orthorhombic AgTaS3 [Cmcm, orthorhombic] | r²SCAN+rVV10 | magnetic moment 0.0 μB/atom
orthorhombic ordered NaAlSe0.5S1.5 [Fmm2, orthorhombic] | DFT (r2SCAN) | formation energy -1.3 eV/atom
PbBeO2 [C2221] | DFT (r2SCAN) (remark: without LO-TO splitting) | highest zone-center phonon 923 cm-1
TlPaO3 [Pm-3m] | DFT (r2SCAN) | formation energy -2.9 eV/atom
monoclinic Li2MoO3(OH)2 [Cc, monoclinic] | r²SCAN+rVV10 | volume 9 Å³/atom
hexagonal Sc2Tc3Ru [P6_3/mmc, hexagonal] | isotropic Eliashberg theory in PBEsol | superconducting temperature by isotropic Eliashberg theory 10.3 K
1T-niobium(IV) selenide | DFT (r2SCAN) | formation energy -1.0 eV/atom
tetragonal PdCu4Al2 [I4/mmm, tetragonal], wavelength: 800, thickness: 10 | PBEsol, from the optical spectrum | plasma energy of the free electrons 7.31 eV
tetragonal Ir5Zn2SiB2 [P4/mbm, tetragonal] | DFT (r2SCAN) | volume 12 Å³/atom
rock-salt yttrium(III) nitride | hybrid DFT (HSE06) | calculated band gap 1.1 eV [lab value: band gap 1.5 eV]
orthorhombic NaBiMgO4 [Imma, orthorhombic] | hybrid DFT (HSE06) | calculated least direct gap 2.49 eV
monoclinic Ca2ZnBr6 [Cm, monoclinic] | r²SCAN+rVV10 | formation energy -1.8 eV/atom
orthorhombic KSbBr4 [Pnna, orthorhombic] | hybrid DFT (HSE06) | calculated band gap 3.6 eV
NaZr2(PO4)3 [R-3c] | DD-r²SCANH with spin-orbit coupling | excess of the least direct gap over the band gap by DD-r2SCANH 0.00 eV
cubic Lu3In3SiF22 [Fm-3m, cubic] | DFT (r2SCAN) | magnetic moment 0.0 μB/atom
tetragonal ordered Rb0.5Li0.5Cl [I-42d, tetragonal] | r²SCAN+rVV10 | formation energy -2.2 eV/atom
Sr2AgPH2 [P63/mmc] | r²SCAN+rVV10 | volume 20 Å³/atom
Nb22Cd5C22 [I4/mmm] | DFT (r2SCAN) | density 7.85 g/cm³ | energy above competing phases 35 meV/atom | cohesive energy 6.96 eV/atom | states at Fermi level 0.36 per eV per atom
MoTc3Al2B4 [Pmm2] | DFT (r2SCAN) | volume 11 Å³/atom
tetragonal Pt4Be3 [I4_1/amd, tetragonal] | DFT (r2SCAN) | volume 12 Å³/atom
C14 MgIr2 | r²SCAN, from the optical spectrum | plasma energy of the free electrons 4.57 eV
rhombohedral Rb4BaBi2 [R3m, rhombohedral] | DFT (r2SCAN) | magnetic moment 0.0 μB/atom
double perovskite Pb2MgTeO6 [Fm-3m, cubic] | hybrid DFT (HSE06) | calculated band gap 4.1 eV
Tl2GeF6 [R3] | DFT (r2SCAN) | volume 19 Å³/atom